1. cubic Tl2PaUO6 (space group Fm-3m): r2SCAN+U bulk modulus B0 148 GPa